Computed values

crystal	space group	system	method	remark	result
C$_2$MoV	R3m	-	HSE06	without LO-TO splitting	highest Γ-point phonon frequency 766 cm^-1
F$_6$INa	R$\bar{3}$	-	DD-RSH-CAM	-	calculated VBM–CBM gap 7.32 eV
molybdenum diboride (MoB$_2$)	P6$_3$/mmc	fixed CrB$_2$ cell	LDA	-	near-Fermi-level density of states (DOS, window half-width ≈ 0.4 eV) 0.202 states/eV per atom
HgMgO$_2$	R$\bar{3}$m	-	HSE06	-	E$_{form}$ -1.53 eV atom⁻¹
AuSn$_2$	R$\bar{3}$m	strained +1.5% in shear between [11$\bar{2}$0] and [0001]	HSE06	-	near-Fermi-level density of states (DOS, window half-width ≈ 0.2 eV) 0.479 states/eV per atom; average band velocity magnitude at E$_F$ 10.49 10⁵ m/s
IrNaS$_2$	R3m	-	PBEsol	-	lowest optical-branch frequency at the BZ center (negative for an imaginary mode) 107.2 cm^-1
Pt$_6$TaW	P$\bar{6}$m2	-	r2SCAN	-	density ρ 20.65 g/cm³; mean nearest-neighbour distance 2.723 angstrom; a-axis length 5.538 angstrom; cell length c 4.650 angstrom; average distance from the Ta site to its 12 nearest neighbors 2.788 angstrom
Mg2ZnCdPt2O8	Imm2	-	optB86b-vdW	doubtful: it includes the strain energy of another functional's geometry	E$_{form}$ -1.57 eV atom⁻¹